Simulation summary

FeMoO4F (#15) was studied in PBE+U, where its calculated density equals 3.54 g/cm3. Within r²SCAN, U3BC3 (#123) is found to have a calculated density of 12.75 g/cm3, a decomposition energy (negative if stable) of 23 meV/atom, a cohesive energy Ec of 6.84 eV atom⁻¹ and a density of states at the Fermi level of 0.86 per eV per atom. CsRaI3 (Pnma) was studied in PBE, where its calculated density equals 4.12 g/cm3 and its cohesive energy Ec equals 2.88 eV atom⁻¹. HgTe (#216) was studied in r²SCAN, where its calculated density equals 7.68 g/cm3, its decomposition energy (negative if stable) equals -200 meV/atom, its cohesive energy Ec equals 1.57 eV atom⁻¹ and its density of states at the Fermi level equals 0.01 per eV per atom. In the lab, it shows a density of 8.079 g/cm³ (single crystal, 290 K) and a cohesive energy of 1.6 eV per atom (298 K). RhVO4 (#13) was studied in r²SCAN, where its calculated density equals 5.90 g/cm3, its decomposition energy (negative if stable) equals 25 meV/atom and its cohesive energy Ec equals 5.41 eV atom⁻¹. Within r²SCAN, (H3O)CoBr3 (#161) is found to have a calculated density of 3.97 g/cm3, a decomposition energy (negative if stable) of 50 meV/atom and a cohesive energy Ec of 3.02 eV atom⁻¹. Within r²SCAN, K2MgPb (#63) is found to have a calculated density of 3.22 g/cm3 and a cohesive energy Ec of 1.80 eV atom⁻¹. Within r²SCAN, LiNiRhAs (P4/nmm) is found to have a calculated density of 8.45 g/cm3, a decomposition energy (negative if stable) of 108 meV/atom, a cohesive energy Ec of 4.06 eV atom⁻¹ and a density of states at the Fermi level of 0.37 per eV per atom.